Compound & Case & Method & Remark & Result \\
\hline
amorphous HfO₂ with 6.7 OH per 100 Å² of surface & inhibitor layer of dichlorodimethylsilane (bound by SiMe2Cl2 + H* → SiC2H6Cl* + HCl), 1.19 nm² surface unit cell & optB88-vdW//r2SCAN+rVV10 & r2SCAN+rVV10 missed its lab check on layers' densities and losses; one patch of a glass that a learned potential made & reaction energy per newly adsorbed molecule as the surface density rises from 0 to 0.8 molecules/nm² -0.69 eV \\
clean TiN (100) facet & inhibitor layer of iodoethane (bound by EtI → C2H5* + I*), 1.78 nm² surface unit cell & rev-vdW-DF2//r2SCAN+rVV10 & r2SCAN+rVV10 missed its lab check on layers' densities and losses; its electronic state is in doubt & reaction energy per newly adsorbed molecule as the surface density rises from 0 to 0.6 molecules/nm² -1.77 eV \\
distorted cubic TaN(100), bare & inhibitor layer of ethanol (bound by EtOH → C2H5O* + ½ H2), 1.54 nm² surface unit cell & r2SCAN+rVV10 & this method missed its lab check on layers' densities and losses; its electronic state is in doubt & reaction energy per newly adsorbed molecule as the surface density rises from 0 to 0.6 molecules/nm² -2.03 eV \\
bare (110) face of tungsten & inhibitor layer of (tert-butyl)(dimethylamino)dimethylsilane (bound by SiMe2(tBu)(NMe2) → SiC8H20N* + ½ H2), 1.48 nm² surface unit cell & rev-vdW-DF2//r2SCAN+rVV10 & r2SCAN+rVV10 missed its lab check on layers' densities and losses; its electronic state is in doubt & reaction energy per newly adsorbed molecule as the surface density rises from 0 to 0.7 molecules/nm² -1.33 eV \\